Within DFT (LDA), K2PtSi2 (P-3m1) is found to have a computed VBM–CBM gap of 0.00 eV. Within SevenNet-l3i5 (machine-learned potential), ordered Hg0.5Zn0.5SO4 (Pm) is found to have a largest normal-mode wavenumber at the simulation cell's Brillouin-zone center of 1099 cm⁻¹. Hg5STe4 (Imm2) was studied in DFT-PBEsol (remark: doubtful), where its G_H equals 14.22 GPa, its Young's modulus (Voigt–Reuss–Hill average) equals 38.50 GPa, its Voigt-Reuss-Hill Poisson ratio ν_VRH equals 0.354, its longitudinal sound velocity v_l (polycrystalline) equals 2.825 km/s, its shear sound speed (polycrystalline) equals 1.344 km/s and its Debye temperature Θ_D from the average sound velocity equals 140.9 K. the ordered In0.5Al0.5P0.5Sb0.5 (11-20) surface (P3m1) (8.5 Å thin film) was studied in DFT-PBE, where its conduction band minimum below the vacuum level equals 3.94 eV. the Cd2MgSeTe2 (11-20) surface (P3m1) (4.5 Å thin film) was studied in HSE06@PBE, where its VBM depth below vacuum equals 6.20 eV. A sheet of ReSTe (P63mc) (1 layer) was studied in DFT-PBE, where its density of states within about 0.2 eV of the Fermi energy equals 0.738 states/eV per atom. Within DFT-PBEsol, HfWC (P3m1) is found to have a lowest ω_opt(Γ) (< 0 if imaginary) of 118.9 cm⁻¹. the CoCu2 (0001) surface (P-3m1) (6.3 Å thin film) was studied in DFT-PBE, where its magnetization M equals 0.52 μB/atom. Within r2SCAN+SOC, Th2Ag (I4/mcm) is found to have a density of states within about 0.2 eV of the Fermi energy of 1.173 states/eV per atom. Within DFT-PBE, the NbFe6Ge6 (10-11) surface (P6/mmm) (11.5 Å thin film) is found to have a surface energy γ of 1.37 J m-2. Within DFT-PBE, Ge_{Ga} (next to 8 Ga, 3 W and 1 Zr) in ZrWGa6 (C2/m) (8.33% Ge-doped) is found to have an a of 9.557 Å, a b of 3.944 Å, a lattice parameter c of 7.652 Å, an average bond length at the dopant site (12 nearest neighbors) of 2.856 Å and an atomic volume change ΔΩ/Ω_0 of 0.728 %. ordered Mg0.5Zn0.5SiAs2 (I-4) was studied in PBEsol+D3(BJ) (remark: doubtful), where its conduction-band effective mass equals 0.10 m_0. Within DFT (LDA), Cs5AgSe3 (P31m) is found to have a computed largest gap near E_F of 0.695 eV and a computed gap between the highest occupied and lowest unoccupied levels of 0.695 eV. Within DFT-PBEsol, the monoclinic cobalt monogermanide (1 0 0) surface (5.6 Å thin film) is found to have a vacuum work function of 4.52 eV. O_{N} in Zr3N2 (R-3c) (1 out of 12) was studied in DFT-PBEsol, where its density of states within about 0.4 eV of the Fermi energy equals 0.440 states/eV per atom. Within DFT-PBEsol, Pb substituting for In in LaPd2In (P63/mmc) (1 in 8) is found to have a density of states within about 0.4 eV of the Fermi energy of 0.544 states/eV per atom. ordered Hf0.5Zr0.5SnS4 (C2/m) was studied in DFT-HSE06, where its computed VBM–CBM gap equals 1.19 eV. The (010) surface of Cu3Al (P21/m) (4.0 Å film) was studied in DFT-PBEsol, where its vacuum work function equals 4.51 eV. TiAu4 (I4/m) was studied in r2SCAN+rVV10, where its density of states within about 0.2 eV of the Fermi energy equals 0.650 states/eV per atom. A neutral O vacancy (site 2 of 8) in ZrTi3O8 (Cm) (36-atom cell, from the pure elements) was studied in DFT-PBE (remark: doubtful: it includes the strain energy of another functional's geometry), where its ΔE_f equals 5.30 eV. Within optB88-vdW, Ga substituting for Tl in TlPb (R-3m) (25% Ga) is found to have a density of states within about 0.4 eV of the Fermi energy of 0.492 states/eV per atom. Within PBE+D4, the cubic aluminium arsenide (1 1 0) surface (12.2 Å thin film) (remark: doubtful: it includes the strain energy of another functional's geometry) is found to have a surface energy γ of 0.94 J m-2. Within MACE-MPA-0 (machine-learned potential), PtNiCu2 (Pmm2) is found to have a bulk modulus B of 168 GPa. the TaWMo (1 0 0) surface (Fmm2) (7.9 Å thin film) was studied in DFT-PBE, where its density of states within about 0.2 eV of the Fermi energy equals 0.974 states/eV per atom. V_{C}^{0} (site 6 of 7) in W5Mo2C7 (Cm) (42-atom simulation cell, with respect to the elemental phases) was studied in SevenNet-0 (machine-learned potential), where its ΔE_f equals 0.48 eV. Within DFT-PBEsol, zincblende cadmium(II) selenide is found to have a G_H of 15.62 GPa, a Young's modulus (Voigt–Reuss–Hill average) of 42.63 GPa, a stiffness matrix element C11 of 64.63 GPa, a stiffness matrix element C12 of 46.61 GPa, a stiffness matrix element C44 of 22.57 GPa and a Voigt-Reuss-Hill Poisson ratio ν_VRH of 0.365. Experiment gives CdSe (F-43m) a Young's modulus of 53 GPa (film, on GaSb (211)B substrate, nanoindentation). Experiment gives CdSe (P63mc) a shear modulus of 15 GPa (polycrystal, 298 K) and a Poisson's ratio of 0.37. Within DFT (LDA), HfTaSe4 (P-3m1) is found to have a density of states within about 0.4 eV of the Fermi energy of 0.353 states/eV per atom. Within DFT-r2SCAN, H_{i}^{0} in RuCuAl4 (I422) (24 atoms per supercell) (remark: doubtful: the cells may differ in a second way, such as a distortion that only some of them made, so their differences needn't come from the stated change) is found to have a density of states within about 0.4 eV of the Fermi energy of 0.327 states/eV per atom. Within DFT (LDA), GeSb2Se4 (R3m) is found to have a volume per atom of 25.0 Å3/atom. Within DFT-PBE, the (0 1 0) surface of platinum digermanide (PtGe2) (Pnnm) (15.5 Å thin film) is found to have a vacuum work function of 4.61 eV. Within SevenNet-l3i5+D3(BJ) (machine-learned potential), Ba4Hf2ZrPbO12 (I4/mmm) is found to have a bulk modulus B of 150 GPa. the GeSi5 (1 0 0) surface (Imm2) (d_slab = 7.7 Å, hydrogen termination) was studied in GLLB-SC, where its computed smallest valence-to-conduction band gap at the same k-point equals 1.895 eV.